Computed values

crystal  space group  system  theory  remark  result
Nb3VGa2C2  P3m1, #156  (11-20) surface, 4.6 Å film  r2SCAN  -  surface energy per unit area 2.44 J/m^2
CaMg2AsSb  P3m1, #156  neutral Mg vacancy (4-fold site), 45-atom cell, from the pure elements  optB88-vdW  doubtful: it includes the strain energy of another functional's geometry  formation enthalpy 2.27 eV
TiTa2Ru4Al  P4/mmm, #123  (110) surface, 8.7 Å film  HSEsol  -  theoretical band gap 0.00 eV
NiAsO4  I4_1md, #109  -  HISS  -  theoretical band gap 2.01 eV